Calculated properties

- trigonal InSiS3 (P-31m): r2SCAN+rVV10 theoretical density 3.63 g/cc, energy relative to competing phases -1 meV/atom, crystal binding energy relative to isolated atoms 4.07 eV per atom
- orthorhombic CoNi7B8 (Cmm2): r²SCAN theoretical density 7.35 g/cc, energy relative to competing phases 4 meV/atom, crystal binding energy relative to isolated atoms 5.68 eV per atom, density of states at the Fermi level 0.31 per eV per atom
- tetragonal HfZr3O8 (I-42m): r²SCAN theoretical density 7.14 g/cc, energy relative to competing phases 32 meV/atom, crystal binding energy relative to isolated atoms 7.57 eV per atom
- InSnSe3 (R-3): r2SCAN+rVV10 theoretical density 5.75 g/cc, energy relative to competing phases 70 meV/atom, crystal binding energy relative to isolated atoms 3.34 eV per atom
- triclinic SrCa6Pd3O12 (P1): r²SCAN theoretical density 4.92 g/cc, energy relative to competing phases 23 meV/atom, crystal binding energy relative to isolated atoms 5.04 eV per atom
- tetragonal Nb2Se (P4/nmm): r²SCAN theoretical density 7.48 g/cc, energy relative to competing phases -20 meV/atom, crystal binding energy relative to isolated atoms 5.75 eV per atom, density of states at the Fermi level 0.65 per eV per atom
- WMo2Sb4AsTe2 (I4/mmm): r2SCAN+rVV10 theoretical density 9.23 g/cc, energy relative to competing phases 67 meV/atom, crystal binding energy relative to isolated atoms 4.05 eV per atom
- orthorhombic FeCo2Ni3Pt3 (Imm2): r²SCAN theoretical density 13.75 g/cc, energy relative to competing phases 42 meV/atom, crystal binding energy relative to isolated atoms 5.16 eV per atom, density of states at the Fermi level 0.64 per eV per atom